DFT results

NaAu3Co4O8 in Imm2 was studied in GGA-PBEsol, where its highest zone-center phonon frequency of the computed cell equals 649.9 cm⁻¹.

Within EAM (force field), Ta2PtAl3 in P63/mmc (remark: doubtful: it relaxed to a cell whose proportions differ from the given one's by over 8%) is found to have an average volume per atom of 16.9 Å³ per atom.